Calculated properties

LDA predicts that tetragonal YHfCu2 (P4/mmm) has an electronic DOS in a window of about ±0.2 eV centered on the Fermi energy of 1.161 states/eV per atom and an average Fermi velocity of 2.510 10⁵ m/s.

r²SCAN predicts that rhombohedral ordered GaP0.25As0.25Sb0.5 (R3m) (under an applied pressure of 3 GPa) has a unit-cell edge length a of 4.077 angstrom, a c-axis length of 40.09 angstrom, a density of 5.425 g cm⁻³, an average nearest-neighbour interatomic distance of 2.440 angstrom, a shortest Sb–neighbor distance in the first coordination shell of 2.548 angstrom and a distance from antimony to the furthest atom in its first coordination sphere of 2.614 angstrom.